At the r²SCAN+rVV10 with HSE06 band edges level, the ZrS2/MoTeS vdW heterojunction shows a CBO (ZrS2 relative to MoTeS) of -0.244 eV.